adsorbed CH₃O on the Al/Ni-terminated (110) surface of NiAl, simulation cell of 0.94 nm² in the surface plane by RPBE//rev-vdW-DF2 (remark: not checked against measurements; the surface itself rearranges; at best metastable in rev-vdW-DF2) => mean energy of formation per adspecies at a surface density of 11.7 nm⁻², relative to CH₄(g), H₂O(g) and H₂(g) 1.63 eV
Ge-Ge bond cleavage in GeH(GeH₃)F-GeH₃ (a cluster model of germanium) by OH⁻ in aqueous solution, associative attack at 1 molar etchant, with 3 more water molecules included explicitly by ωB97M-V/SMD//B3LYP-D4 (remark: this method missed its lab check; ωB97M-V's barriers for Ge and SiGe are far above those from measured etch rates) => gas-phase electronic energy term in the Gibbs free energy barrier ΔG‡ at 25 °C 87.6 kJ/mol, continuum solvation contribution to the Gibbs energy of activation at 25 °C 16.3 kJ/mol, ZPE correction to the activation free energy at 25 °C -17.0 kJ/mol, thermal enthalpy part of the Gibbs energy barrier at 25 °C -1.2 kJ/mol, -TΔS term in the Gibbs free energy barrier at 25 °C 0.4 kJ/mol
B-ditantalum pentoxide, substitutional manganese impurity at the tantalum site (Mn_Ta) by r²SCAN => QTAIM charge of the Mn atom with the defect in the +2 charge state 2.15 e, QTAIM charge of the Mn atom with the defect in the +1 charge state 2.07 e, QTAIM charge of the Mn atom with the defect in the 0 charge state 2.07 e, QTAIM charge of the Mn atom with the defect in the -1 charge state 2.05 e, QTAIM charge of the Mn atom with the defect in the -2 charge state 1.90 e, QTAIM charge of the Mn atom with the defect in the -3 charge state 1.62 e
gas-phase reaction H2O + cyclo[OSiH2OSiH2OSiH2] → HOSiH2OSiH2OSiH2OH, second reactant: a molecular model of a siloxane ring of three Si; surface modeled: silica by CCSD(T)//ωB97X-D3(BJ) (remark: not checked against measurements) => ΔH_rxn at 298 K -18.4 kJ/mol
dissociative electron ionisation of an isolated SeOF₃ molecule giving neutral SeOF₂, F⁺ and 2 outgoing electrons by CCSD(T)//ωB97X-D3(BJ) (remark: not checked against measurements) => 0 K thermochemical limit for the reaction 18.08 eV
a-InGaO (In:Ga = 1:1), O atom (bonded to 1 In and 2 Ga; 3.16 Å from the defect) at an O vacancy (charge 0; the missing O was bonded to 2 In and 1 Ga; nearest metals In at 1.8 Å, In at 2.3 Å, Ga at 3.0 Å, Ga at 3.1 Å and Ga at 3.3 Å) by r²SCAN (remark: not checked against measurements; a learned potential made the glass; with the core hole its sign may differ) => O 1s XPS binding energy shift (initial-state approximation) referenced to the mean of all O sites in the defect-free film 0.43 eV, defect-induced initial-state shift in the O 1s binding energy of the same atom -0.10 eV
clean (2 × 1) Si(001) surface, band of the wag of SiH2 bonded to Si (mixed with the wag of H bonded to two Si; one mode per cell) at the reacting site after the step Si2H6(g) → Si2H5* + H* (at the two atoms of one dimer (bare Si and bare Ge)), lateral cell size 2.4 nm² by rev-vdW-DF2 (remark: the product may have lower forms) => ω_harm 786 1/cm
the gas-phase reaction Fe(iPr-amd)2 + NH3 → Fe(NH2)(iPr-amd) + HiPr-amd, iPr-amd: N,N'-diisopropylacetamidinato by r2SCAN-D4//PBE0-D3(BJ) (remark: not checked against measurements) => enthalpy of reaction at 298 K 84.1 kJ/mol
an isolated pair of neutral H and Hf atoms, lowest electronic state found, relative to the separate atoms by scalar-relativistic LDA (remark: not checked against measurements; lacks spin-orbit coupling, which matters here) => V(r = 0.45 Å) 170.9 eV, V(r = 0.5 Å) 125.8 eV, V(r = 0.6 Å) 70.64 eV, V(r = 0.7 Å) 41.04 eV, V(r = 0.8 Å) 24.33 eV, V(r = 0.9 Å) 14.34 eV
gaseous InH3(NCMe), name: (acetonitrile)trihydridoindium by ωB97M-V//ωB97X-D3(BJ) => In 5p contribution to the orbital occupied by the extra electron in the fragmented anion 74 %, In 5s contribution to the orbital occupied by the extra electron in the fragmented anion 13 %, H 1s contribution to the orbital occupied by the extra electron in the fragmented anion 10 %, excess-electron orbital RMS radius, dissociated anion 2.2 angstrom
La₂InSi₂ (space group Pbam), r2SCAN-optimized geometry with lattice parameters c < a < b by LAK + Boltzmann transport with a constant relaxation time (remark: the same calculation in r2SCAN missed its lab check on Hall coefficients for a constant mean free path; a component's sign depends on the scattering that is assumed; so anisotropic that a polycrystal's value can lie far from the mean) => ordinary R_H at 295 K (H ∥ a, low-field limit, negative if electron-like) -3.04 ×10⁻¹⁰ m³/C, low-field Hall coefficient R_0 for H ∥ b at T = 295 K 2.82 ×10⁻¹⁰ m³/C, ordinary Hall resistivity per unit field ρ_H/B at 295 K for weak B along c (negative for electron-like conduction) 28.9 ×10⁻¹⁰ m³/C, ordinary Hall coefficient R_0 in the weak-field limit at 295 K, averaged over directions (negative for electron-like carriers) 9.57 ×10⁻¹⁰ m³/C
removal of one fluorine atom from an isolated AsFBr₂ molecule to leave AsBr₂ by B2GP-PLYP-D3(BJ)//ωB97X-D3(BJ) (remark: not checked against measurements) => bond cleavage energy at 0 K 4.37 eV
reaction BC* → B* + C* on Al/Sc-terminated Al3Sc(111) by optB88-vdW//rev-vdW-DF2 (remark: the same calculation in rev-vdW-DF2 missed its lab check) => activation energy from the adsorbed reactant 1.03 eV
isolated neutral Cu–Pd atom pair, lowest electronic state found, head-on collision, vs. center-of-mass energy by scalar-relativistic LDA (remark: not checked against measurements) => closest-approach distance at 1000 eV 0.610 angstrom, closest-approach distance at 3000 eV 0.4396 angstrom
amorphous In-Ga-Zn oxide (In:Ga:Zn = 4:1:1), Ga atom (bonded to 5 O; 3.67 Å from the defect) at interstitial H (charge +1; as a hydroxyl; nearest metals Ga at 2.5 Å, In at 2.5 Å, In at 2.5 Å, Zn at 2.7 Å and In at 3.3 Å) by r²SCAN (remark: such values missed their lab check; a learned potential made the glass) => ⁷¹Ga quadrupole coupling constant (C_Q) -13.9 MHz, η_Q 0.20
reaction Mo(HN(CH3)2)(N(CH3)2)(NH)* → Mo(N(CH3)2)(NH)* + HN(CH3)2* on Mo/N-terminated β-Mo2N(001) by harmonic transition-state theory on RPBE//rev-vdW-DF2 (remark: the barrier may be too low, as DFT didn't follow the whole path) => log10(k_f/s⁻¹) at 200 °C 7.1, log10(k_f/s⁻¹) at 300 °C 8.4, log10(k_f/s⁻¹) at 400 °C 9.3, log10 of the reverse rate constant in s⁻¹ at 300 °C, per site at unit coverages 6.7